First-principles data

the gas-phase reaction Hf(NMe2)3(OEt) → Hf(NMe2)3(OH) + C2H4; ωB97M-V//PBE0-D3(BJ) (remark: not checked against measurements); reaction enthalpy at 298 K 62.0 kJ/mol; ΔGr at 298 K and 1 bar 14 kJ/mol; ΔGr at 500 K and 1 bar -22 kJ/mol; ΔGr at 700 K and 1 bar -58 kJ/mol
the gas-phase reaction Al(C2H5)I2 → AlHI2 + C2H4; PBE0-D3(BJ) (remark: the same calculation in ωB97M-V missed its lab check); reaction enthalpy at 298 K 146.4 kJ/mol; entropy of reaction at 298 K and 1 bar 142 J/(mol K)
gas-phase reaction Sb(iBu)3 → SbH(iBu)2 + Me2C=CH2; r2SCAN-D4//PBE0-D3(BJ) (remark: not checked against measurements); reaction enthalpy at 298 K 89.1 kJ/mol
the gas-phase reaction Al(CH3CH(CH2)CH3)2(CH3O) → Al(CH3CH(CH2)CH3)(CH3O) + CH3CH(CH2)CH3; ωB97M-V//PBE0-D3(BJ) (remark: not checked against measurements); reaction enthalpy at 298 K 338.0 kJ/mol
the gas-phase ligand exchange MoH2Cp2 + BCl3 → MoHCp2Cl + BHCl2; PBE0-D3(BJ)//ωB97X-D3(BJ) (remark: not checked against measurements); enthalpy of reaction at 298 K 15.8 kJ/mol
gas-phase reaction Mo(NtBu)2(NMe2)2 + SiH4 → Mo(NtBu)2H(NMe2) + SiH3(NMe2); r2SCAN-D4//PBE0-D3(BJ) (remark: not checked against measurements); reaction enthalpy at 298 K 21.4 kJ/mol
the gas-phase reaction TaH3Cp2 → TaHCp2 + H2; ωB97M-V//PBE0-D3(BJ) (remark: not checked against measurements); reaction enthalpy at 298 K 125.1 kJ/mol
gas-phase reaction TaCp(CO)4 → TaCp(CO)3 + CO; r2SCAN+rVV10//PBE0-D3(BJ) (remark: not checked against measurements; a ground state's spin is unsure); reaction enthalpy at 298 K 232.5 kJ/mol
protolysis reaction Rh(CH2CHCH2)3(g) + (CH3)2NNH2(g) → Rh(CH3N(CH3)NH)(CH2CHCH2)2(g) + CH3CHCH2(g); ωB97M-V//ωB97X-D3(BJ) (remark: this method missed its lab check on transition metals' reaction enthalpies); enthalpy of reaction at 298 K 19.1 kJ/mol; Gibbs free energy of the products relative to the reactants at 100 °C and 1 bar 20.2 kJ/mol; Gibbs free energy of the products relative to the reactants at 200 °C and 1 bar 20.7 kJ/mol; Gibbs free energy of the products relative to the reactants at 300 °C and 1 bar 21.3 kJ/mol; Gibbs free energy of the products relative to the reactants at 400 °C and 1 bar 21.9 kJ/mol
the gas-phase protolysis AlF3 + CH3OH → Al(CH3O)F2 + HF; PBE0-D3(BJ)//ωB97X-D3(BJ); enthalpy of reaction at 298 K 40.1 kJ/mol
the gas-phase protolysis Pt(acac)2 + HI → Pt(acac)I + Hacac, Hacac: acetylacetone (enol), acac: acetylacetonate; PBE0-D3(BJ)//ωB97X-D3(BJ) (remark: the same calculation in ωB97M-V missed its lab check on transition metals' reaction enthalpies); enthalpy of reaction at 298 K 69.7 kJ/mol
gas-phase reaction In(iPr-amd)3 + H2O → In(OH)(iPr-amd)2 + HiPr-amd, iPr-amd: N,N'-diisopropylacetamidinato; ωB97M(2)//PBE0-D3(BJ) (remark: not checked against measurements); reaction enthalpy at 298 K 49.1 kJ/mol
the gas-phase protolysis RhCl3 + CH3OH → Rh(CH3O)Cl2 + HCl; r2SCAN-D4//ωB97X-D3(BJ) (remark: the same calculation in ωB97M-V missed its lab check on transition metals' reaction enthalpies; a ground state's spin is unsure); enthalpy of reaction at 298 K -0.3 kJ/mol
gas-phase reaction cyclo[C(CCH)CHCHCHCHCH] → cyclo[C(CCH)CHCCCHCH] + H2; ωB97M(2)//PBE0-D3(BJ) (remark: not checked against measurements); reaction enthalpy at 298 K 399.6 kJ/mol
gas-phase reaction Ru(CH2CHCHCH2)(CO)3 → Ru(CH2CHCHCH2)(CO)2 + CO; PBE0-D3(BJ) (remark: the same calculation in ωB97M-V missed its lab check); reaction enthalpy at 298 K 178.7 kJ/mol; entropy of reaction at 298 K and 1 bar 163 J/(mol K)
gas-phase reaction Ru(CH2CHCHCH2)(CO)3 → Ru(CO)3 + CH2CHCHCH2; RPBE//PBE0-D3(BJ) (remark: not checked against measurements); reaction enthalpy at 298 K 192.7 kJ/mol